First-principles data

Calculations on Al4GaP5 (space group Imm2) (fixed GaAl4As5 cell) with LDA yield an avg. NN distance rNN of 2.440 angstrom and a P-site bond length averaged over the 4 nearest neighbours of 2.442 angstrom.

Calculations on Zr3HfBa4O12 (space group Im-3m) ((001) plane strained biaxially by +2%) with LDA (remark: doubtful) yield a hole effective mass (harmonic mean over directions) of 1.176 m0.